Simulation summary

According to DFT-PBEsol, YTaO4 (yttrium tantalate) [P21] has a relative total energy (P2/c phase taken as zero) of 61.72 meV atom⁻¹.